Simulation summary

gaseous SnCl2(NH2)2⁺, doublet, cation of: diamidodichlorotin; ωB97X-D3(BJ); lowest spin population (Hirshfeld) on an individual amido ligand: 0.00; highest Hirshfeld spin population ρ_spin on a single NH₂ ligand: 0.95